When the reaction RhCp(CO)2(g) + 15/2 H2(g) → Rh(s) + 2 CO(g) + 5 CH4(g) is calculated with r2SCAN+rVV10//rev-vdW-DF2 (remark: this method missed its lab check, putting depositions too far uphill), the electronic reaction energy ΔE$_{r}$ is -5.30 eV, the reaction Gibbs energy at 200 °C with all gaseous species at partial pressures of 1 bar is -3.74 eV, the reaction Gibbs energy at 300 °C with all gaseous species at partial pressures of 1 bar is -3.64 eV and the reaction Gibbs energy at 400 °C with all gaseous species at partial pressures of 1 bar is -3.51 eV.
We ran rev-vdW-DF2 on the reaction Ru(cod)(CO)3(g) + 8 NH3(g) → Ru(s) + 8 HCN(g) + 3 CO(g) + 14 H2(g) (cod: 1,5-cyclooctadiene) (remark: this method missed its lab check, putting depositions too far uphill) and found that its electronic reaction energy ΔE$_{r}$ is 20.06 eV, its reaction Gibbs energy at 200 °C with all gaseous species at partial pressures of 1 bar is 6.11 eV, its reaction Gibbs energy at 300 °C with all gaseous species at partial pressures of 1 bar is 3.92 eV and its reaction Gibbs energy at 400 °C with all gaseous species at partial pressures of 1 bar is 1.69 eV.
We ran r2SCAN+rVV10//rev-vdW-DF2 on the reaction Mo(CH2CHCH2)Cp(CO)2(g) + 5 NH3(g) → Mo(s) + CH2CCH2(g) + 5 HCN(g) + 2 CO(g) + 8 H2(g) (remark: this method missed its lab check, putting depositions too far uphill) and found that its electronic reaction energy ΔE$_{r}$ is 15.16 eV, its reaction Gibbs energy at 200 °C with all gaseous species at partial pressures of 1 bar is 6.43 eV, its reaction Gibbs energy at 300 °C with all gaseous species at partial pressures of 1 bar is 5.04 eV and its reaction Gibbs energy at 400 °C with all gaseous species at partial pressures of 1 bar is 3.63 eV.